DFT results

Ir3Zn (space group P-6m2)
functional: r2SCAN
calculated bandgap: 0.00 eV